Computed values

When BaBeTe2 [I-42d, No. 122] is calculated with HSE06+D3, the calculated smallest direct gap is 1.25 eV, the calculated band-gap energy (incl. SOC) is 1.18 eV, the D_calc is 5.77 g/cc and the decomposition energy (negative if stable) is 108 meV atom⁻¹.
When Hf3Zr3Si3P2Se [Cmcm, No. 63] is calculated with r²SCAN, the shear modulus μ is 68 GPa and the Young's modulus E is 171 GPa.
We ran r²SCAN on LiSc3Rh8Ga4 [Pm-3m] and found that its D_calc is 9.04 g/cc, its decomposition energy (negative if stable) is -9 meV atom⁻¹, its cohesive energy per atom is 5.22 eV/atom and its total DOS at the Fermi energy is 0.25 per eV per atom.
We ran r²SCAN on Pd8CuSb2 [Immm, No. 71] and found that its D_calc is 10.86 g/cc, its decomposition energy (negative if stable) is 15 meV atom⁻¹, its cohesive energy per atom is 4.12 eV/atom and its total DOS at the Fermi energy is 0.31 per eV per atom.
We ran derived from HSE06+D3, and from the study of doping limits (r2SCAN, against HSE06's band edges) on Li2GaAlTe4 [I-4] and found that its Fermi energy range ΔEF between the two doping limits is 1.49 eV.
We ran r2SCAN+rVV10 on Fe6SnSe14 [P-1, No. 2] (spin-restricted) and found that its D_calc is 6.97 g/cc and its cohesive energy per atom is 3.67 eV/atom.
When LaSiO3 [P21/c, No. 14] is calculated with r²SCAN, the calculated smallest direct gap is 3.94 eV.
We ran r2SCANh on In2WO6 [P321, No. 150] and found that its calculated smallest direct gap is 4.06 eV and its D_calc is 7.73 g/cc.
When a (001)-oriented Sc3SiSb surface [P4/nmm, No. 129] is calculated with the study of adsorption in HSE06+D4 (starting from r2SCAN's structures), the oxygen adsorption energy E_ads at the HSE06-D4 level is -0.25 eV.
When Tl2S3 [P3m1] is calculated with r²SCAN, the volume is 26.4 A^3/atom.
When Zn8Al7GeSiP7S8 [R3m, No. 160] is calculated with r2SCANh, the ΔEf is -0.77 eV/atom.
In the lab, AlP3O9 (Cc) shows a density of 2.9 g/cm³ (monoclinic, single crystal, direct density measurement). When C-type aluminium metaphosphate is calculated with r²SCAN, the D_calc is 2.94 g/cc, the decomposition energy (negative if stable) is -89 meV atom⁻¹ and the cohesive energy per atom is 5.57 eV/atom.
When KC3ON4H [C2/c, No. 15] is calculated with r²SCAN, the ΔEf is -0.47 eV/atom.
We ran the study of adsorption in the RPA (on RPBE's orbitals and structures) on the (11-20) surface of Ti2TcNi2Ga [P-3m1] (sites: 2) and found that its E_top − E_other for CO (RPA, most favorable other site) is 0.15 eV.
When CsAlTe2 [C2/c, No. 15] is calculated with HSE06, the calculated Eg is 2.79 eV.
When KLiBaGeO4 [I-4, No. 82] is calculated with HSE06, the calculated smallest direct gap is 5.81 eV, the D_calc is 4.50 g/cc and the decomposition energy (negative if stable) is 54 meV atom⁻¹.
We ran r2SCAN+rVV10 on Pt3Te7 [P-3] and found that its magnetic moment per atom is 0.00 Bohr magnetons per atom.
We ran r²SCAN on Ta3V6Hg2B16 [R-3m, No. 166] and found that its ΔEf is -0.67 eV/atom.
We ran r²SCAN on LaAu2HgCd8 [I41/amd, No. 141] and found that its magnetic moment per atom is 0.00 Bohr magnetons per atom.
We ran r²SCAN on LiAlTiO4 [P4122, No. 91] and found that its volume is 9.6 A^3/atom.
We ran r²SCAN on TlRh2O4 [P21/m, No. 11] and found that its magnetic moment per atom is 0.00 Bohr magnetons per atom.
We ran r2SCAN+rVV10 on TiNb12Se25 [Pm, No. 6] and found that its ΔEf is -0.99 eV/atom.
We ran r²SCAN on Ge3Ir2Te3 [R-3, No. 148] and found that its volume is 22.8 A^3/atom.
We ran r²SCAN on a (01-11)-oriented Zr8Ru2N5 surface [P-3m1, No. 164] and found that its WF is 3.44 eV.